Computed values

| Formula | Symmetry | Case | Theory | Remark | p-orbital spin population in the atom's PAW sphere [electrons] |
|---|---|---|---|---|---|
| m-hafnia | - | Ru_Hf, charge +1, spin 3/2, about C1 symmetry, nucleus: O with 1 Ru at 1.92 Å and 2 Hf at 2.21 to 2.23 Å, 1.92 Å from the atom with the most spin | HSE | - | 0.151 |
| zinc(II) oxide (ZnO) | - | N_i, charge +2, spin 1/2, about Cs symmetry, nucleus: N with 2 O at 1.33 to 1.36 Å and 1 Zn at 1.97 Å, part of the defect and with the most spin | HSE | this charge is never the stable one | 0.483 |
| beta-silicon nitride | - | Pt_Si, charge -1, spin 1/2, about C1 symmetry, nucleus: N with 3 Si at 1.74 to 1.78 Å, 3.04 Å from the atom with the most spin | HSE | - | 0.020 |
| monoclinic zirconium dioxide | - | Ge_Zr, charge -1, spin 1/2, about C1 symmetry, nucleus: O with 3 Zr at 2.10 to 2.20 Å, 2.47 Å from the atom with the most spin | HSE | this charge is never the stable one | 0.037 |
| alpha-quartz GeO2 | P3121 | vacancy of Ge, charge -3, spin 1/2, about C1 symmetry, nucleus: O with 2 Ge at 1.74 to 1.75 Å, 2.95 Å from the atom with the most spin | HSE | this charge is never the stable one | 0.009 |
| alpha-quartz SiO2 | P3221 | N on O's site next to interstitial Cu, charge +1, spin 1/2, about C1 symmetry, nucleus: O with 2 Si at 1.63 to 1.64 Å, 2.64 Å from the atom with the most spin | HSE | - | 0.011 |
| IGZO (InGaZnO4) | P2/m | Co_Ga, Ga and Zn ordered in rows, charge 0, spin 2, about Cs symmetry, nucleus: O with 1 Co at 1.91 Å, 2 Zn at 1.98 Å and 1 Ga at 2.10 Å, 1.91 Å from the atom with the most spin | HSE | - | 0.135 |
| alpha-Al2O3 | R-3c | Zr on Al's site, charge 0, spin 1/2, about C1 symmetry, nucleus: O with 3 Al at 1.83 to 1.99 Å and 1 Zr at 2.19 Å, 2.19 Å from the atom with the most spin | HSE | - | 0.008 |
| hexagonal lanthana | P-3m1 | O_i, charge -1, spin 1/2, about C2h symmetry, nucleus: O with 4 La at 2.35 to 2.41 Å and 1 O at 2.47 Å, 2.47 Å from the atom with the most spin, mean of 2 alike | HSE | this charge is never the stable one | 0.097 |
| Si2N2O | Cmc21 | P on Si's site, charge -2, spin 1/2, about C1 symmetry, nucleus: N with 2 Si at 1.63 Å, 2.68 Å from the atom with the most spin | HSE | this charge is never the stable one | 0.050 |
| gallium(III) nitride (GaN) | - | V_N, charge 0, spin 1/2, about Cs symmetry, nucleus: N with 4 Ga at 1.94 to 1.95 Å, 1.95 Å from the atom with the most spin | HSE | - | 0.040 |
| bixbyite indium(III) oxide | Ia-3 | Ca_In, charge 0, spin 1/2, on the In site with 6 O at a mean 2.18 Å, about C1 symmetry, nucleus: O with 4 In at 2.13 to 2.29 Å, 2.73 Å from the atom with the most spin | HSE | a lower, rearranged state exists | 0.083 |
| β-Ga2O3 | C2/m | Ti on Ga's site next to a vacancy of Ga, charge 0, spin 1, on the Ga site with 4 O at a mean 1.84 Å and the Ga site with 4 O at a mean 1.84 Å, about C2h symmetry, nucleus: O with 4 Ga at 1.88 to 2.10 Å, 2.74 Å from the atom with the most spin, mean of 4 alike | HSE | - | 0.021 |
| HZO (HfZrO4) | Pc | Fe_Hf, polar orthorhombic phase, Hf and Zr in alternate (001) planes, charge -1, spin 5/2, about C1 symmetry, nucleus: O with 1 Hf at 2.02 Å, 1 Fe at 2.07 Å and 1 Zr at 2.12 Å, 2.07 Å from the atom with the most spin | HSE | - | 0.081 |